Task: estimate the PBEsol+DMFT result for selenium-site iodine (I_{Se}) in Hg1 Pd5 Se1 (P4/mmm) (on 1 of 4 sublattice sites).
Answer: largest lasting moment of a d shell in the paramagnet 0.024 μB and largest instantaneous moment of a d shell 0.677 μB

Task: estimate the r²SCAN result for La substituting for Y in Y2ScAlO6 (P21/c) (1 in 8).
Answer: substitution energy 0.5 eV

Q: What does GGA-PBEsol give for Al8 Co1 Rh1 Ru6 (Cmmm)?
A: The theoretical band gap is 0.0 eV.

Q: What does vdW-DF2 give for the Ir3 Si1(101) surface (I4/mcm) (10.9 Å thick film)?
A: The density of states within about 0.2 eV of the Fermi level is 0.790 states/eV per atom.

Q: What does HSE give for the Cu3 P2 Y1(11-20) surface (P-3m1) (7.9 Å thick film) (remark: doubtful: it includes the strain energy of another functional's geometry)?
A: The surface energy is 1.0 J/m².

Q: What does GGA-PBEsol give for a neutral vacancy on the cesium sublattice (V_{Cs}) (site 2 of 2) in ordered Cs0.75K0.25Cl (Cmmm) (32 atoms per supercell)?
A: The net spin moment of the cell is 0.995 μB and the largest spin moment on one atom is 0.115 μB.

Experiment gives bulk S3 Sc2 (Fddd) a band gap of 2.8 eV.
Q: What does GW (G0W0 from r²SCAN) give for a sheet of S3 Sc2 (P-3m1) (3-layer)?
A: The theoretical smallest direct gap is 4.045 eV.

Task: estimate the DFT-LDA result for the Co1 Mn1 Sn4(100) surface (I422) (12.9 Å thick film).
Answer: net moment 0.5 μB per atom

Task: estimate the r²SCAN result for Co1 Ir1 Ta4 (P4/mcc).
Answer: density of states within about 0.4 eV of the Fermi level 0.823 states/eV per atom

Task: estimate the r²SCAN+rVV10 result for the Ag1 Au1 In1 Y1(110) surface (F-43m) (9.7 Å thick film).
Answer: surface energy 1.3 J/m²

Q: What does HSE give for the (001) surface of BaSO4 (Pnma) (7.1 Å film)?
A: The theoretical smallest direct gap is 6.776 eV.

Q: What does PET-OMAD-S+D3(BJ) (machine-learned potential) give for ordered ZrTe0.5Se1.5 (Pmn21)?
A: The bulk modulus is 40 GPa.

Task: estimate the r²SCAN+SOC result for a neutral vacancy on the carbon sublattice (V_{C}) (site 1 of 2) in C2 Ge3 (I-4m2) (50 atoms per supercell).
Answer: density of states within about 0.4 eV of the Fermi level 0.129 states/eV per atom

Q: What does WC give for a neutral Ga vacancy (site 1 of 2) in Ga2AlBP4 (P3m1) (32-atom cell, from the pure elements) (remark: doubtful: it includes the strain energy of another functional's geometry)?
A: The defect formation energy is 3.4 eV.

Task: estimate the r²SCAN+D3(BJ) result for a sheet of Bi3 S2 Sb3 Te7 (P1) (1 layer thick) (remark: doubtful).
Answer: ionization potential 5.3 eV

Q: What does HSE give for the In1 Ni1 Pd1 Zn1(110) surface (F-43m) (6.5 Å thick film) (remark: doubtful: it includes the strain energy of another functional's geometry)?
A: The surface energy is 1.1 J/m².

Task: estimate the r²SCAN+SOC result for a neutral vacancy on the tungsten sublattice (V_{W}) (site 3 of 3) in Mo2 Ta1 W5 (Pbam) (32-atom supercell, referenced to the pure elements) (remark: doubtful: it includes the strain energy of another functional's geometry).
Answer: defect formation energy 3.9 eV

Experiment gives Ba1 O1 (Fm-3m) a band gap of 4.2 eV (single crystal).
Task: estimate the HSE result for Ba1 O1 (P63/mmc).
Answer: theoretical band gap 3.5 eV

Task: estimate the SevenNet-0 (machine-learned potential) result for nickel-site manganese (Mn_{Ni}) in Al1 Cu1 Ni1 Pt1 (Pmmm) (on 1 of 8 sublattice sites).
Answer: substitution energy 0.6 eV

Q: What does r²SCAN give for phosphorus-site carbon (C_{P}) in Cr1 P1 Pd5 (P4/mmm) (on 1 of 4 sublattice sites)?
A: The density of states within about 0.4 eV of the Fermi level is 0.644 states/eV per atom, the spin polarisation near the Fermi level is 63.22 %, the net spin moment of the cell is 14.33 μB and the largest spin moment on one atom is 3.573 μB.

Q: What does EAM (force field) give for Co3 Cu1 Pt4 (P4/mmm) (remark: without LO-TO splitting)?
A: The top optical phonon is 245 cm⁻¹.

Task: estimate the GGA-PBEsol result for a neutral rhodium-on-zinc antisite defect (Rh_{Zn}) in Hf2 Mg1 Rh4 Zn1 (R-3m) (32-atom supercell, referenced to the pure elements).
Answer: defect formation energy 1.4 eV

Q: What does rev-vdW-DF2 give for yttrium-site calcium (Ca_{Y}) in B4 Sc1 Y1 (P6/mmm) (on 1 of 9 sublattice sites) (remark: doubtful: it includes the strain energy of another functional's geometry)?
A: The substitution energy is 1.3 eV.

Task: estimate the r²SCAN+rVV10 result for the Pd4 Si4 Sr1(101) surface (I4/m) (8.0 Å thick film).
Answer: density of states within about 0.2 eV of the Fermi level 0.344 states/eV per atom